TASK on r2SCAN+rVV10 geometries gives 2H-MoS2 (P63/mmc) with Si on 2.08% of the S sites (7.7×10²⁰ cm⁻³) (bulk layered crystal, periodic array of neutral dopants, at the undoped r2SCAN+rVV10 lattice, no spin-orbit coupling) (remark: not checked against measurements) a doped-to-pristine valence band velocity ratio with band folding removed, at the level reached by one hole per dopant of 0.75, a Bloch spectral weight retained by the unfolded valence band at the level corresponding to one hole per dopant of 66 %, a Si contribution to the valence band at the one-hole-per-dopant level of 3.6 % and a percentage of valence-band character on the replaced atom in the pristine host at the Fermi energy set by one hole per dopant of 0.7 %.